When arsenopyrite-type RuSbTe (P21/c) is calculated with r2SCAN, the high-frequency dielectric constant ε_∞ is 20.1, the lattice contribution to the static dielectric constant is 10.1, the optical refractive index is 4.49, the birefringence Δn is 0.220, the reflectance in the transparent region below the gap is 0.404 and the clamped-ion polarisability is 13.8 Å³ per formula unit.